Calculated properties

amorphous InGaZnO$_{4}$ generated with a cooling rate of 270 K/ps, O atom (bonded to 2 In and 1 Ga; 3.28 Å from the defect) at an O vacancy (charge +2; the missing O was bonded to 2 In, 1 Ga and 1 Zn; nearest metals In at 2.3 Å, Zn at 2.5 Å, In at 3.0 Å, Ga at 3.3 Å and Ga at 3.4 Å) by HSE06 on r2SCAN geometries (remark: such values missed their lab check; a learned potential made the glass; includes a lasting rearrangement of the glass) → ¹⁷O quadrupolar coupling constant C_Q 6.01 MHz